DFT results

gas-phase protonolysis TS for WOF4 + H2O2 → WO(OOH)F3 + HF, singlet path by ωB97X-D3(BJ) => imaginary frequency magnitude 642 cm-1, Hirshfeld group charge Q of the atoms originating from the first reactant -0.09 e
the transition state of the gas-phase protolysis Ta(CH3)3Cl2 + PH3 → Ta(CH3)3(PH2)Cl + HCl, singlet path by ωB97X-D3(BJ) => imaginary frequency magnitude 412 cm-1, Hirshfeld group charge Q of the atoms originating from the first reactant -0.01 e
transition state of the gas-phase ligand exchange BBr3 + Al(N(CH3)2)3 → BBr2N(CH3)2 + Al(N(CH3)2)2Br, singlet path, step 2 of 2 by ωB97X-D3(BJ) => imaginary frequency magnitude 173 cm-1, Hirshfeld group charge Q of the atoms originating from the first reactant -0.10 e
gas-phase protonolysis TS for W(OH)2Cl3 + H2O → W(OH)3Cl2 + HCl, doublet path by ωB97X-D3(BJ) => imaginary frequency magnitude 386 cm-1, Hirshfeld group charge Q of the atoms originating from the first reactant -0.02 e, net unpaired spin population on the atoms from the first reactant 0.99
CrO2Cl2 + SiH(CH3)3 → CrH(O)2Cl + SiCl(CH3)3 TS (ligand exchange, gas phase), singlet path by ωB97X-D3(BJ) => imaginary frequency magnitude 170 cm-1, chromium–silicon interatomic distance for the additional bond joining the reactants 3.00 Å, Cr-Si Mayer bond order (extra bond between the reactants) 0.19, Hirshfeld group charge Q of the atoms originating from the first reactant -0.23 e
transition state of the gas-phase protolysis Ti(NH2)CpCl2 + NH3 → Ti(NH2)2CpCl + HCl, singlet path, step 1 of 2 by ωB97X-D3(BJ) => imaginary frequency magnitude 39 cm-1, Hirshfeld group charge Q of the atoms originating from the first reactant -0.18 e
the transition state of the gas-phase ligand exchange MoH3Cl + SiH4 → MoH4 + SiH3Cl, triplet path by ωB97X-D3(BJ) => imaginary frequency magnitude 265 cm-1, molybdenum–silicon interatomic distance for the additional bond joining the reactants 2.54 Å, Mo-Si Mayer bond order (extra bond between the reactants) 0.50, molybdenum–hydrogen interatomic distance for the additional bond joining the reactants 2.18 Å, Mo-H Mayer bond order (extra bond between the reactants) 0.16, Hirshfeld group charge Q of the atoms originating from the first reactant -0.09 e
transition state of the gas-phase ligand exchange Rh(hfac)(CO)2 + AlCl3 → RhCl(CO)2 + Al(hfac)Cl2, singlet path, step 2 of 2; hfac: hexafluoroacetylacetonate by ωB97X-D3(BJ) => imaginary frequency magnitude 79 cm-1, rhodium–chlorine interatomic distance for the additional bond joining the reactants 2.78 Å, Rh-Cl Mayer bond order (extra bond between the reactants) 0.28, Hirshfeld group charge Q of the atoms originating from the first reactant 0.20 e
transition state of the gas-phase protolysis Pt(CH3)3Cp + N2H4 → Pt(NH2NH)(CH3)2Cp + CH4, singlet path by ωB97X-D3(BJ) => imaginary frequency magnitude 1546 cm-1, Hirshfeld group charge Q of the atoms originating from the first reactant -0.06 e
transition state of the gas-phase protolysis Sb(N(CH3)2)3 + N2H4 → Sb(N(CH3)2)2(NH2NH) + HN(CH3)2, singlet path by ωB97X-D3(BJ) => imaginary frequency magnitude 1093 cm-1, Hirshfeld group charge Q of the atoms originating from the first reactant 0.12 e
gas-phase protonolysis TS for In(CH3)3 + PH3 → In(CH3)2(PH2) + CH4, singlet path by ωB97X-D3(BJ) => imaginary frequency magnitude 1447 cm-1, indium–hydrogen interatomic distance for the additional bond joining the reactants 1.94 Å, In-H Mayer bond order (extra bond between the reactants) 0.13, Hirshfeld group charge Q of the atoms originating from the first reactant 0.08 e
the transition state of the gas-phase abstraction Ti(CH3)Cl3 + OH → Ti(CH2)Cl3 + H2O, doublet path by ωB97X-D3(BJ) => imaginary frequency magnitude 1046 cm-1, Hirshfeld group charge Q of the atoms originating from the first reactant 0.05 e, net unpaired spin population on the atoms from the first reactant 0.36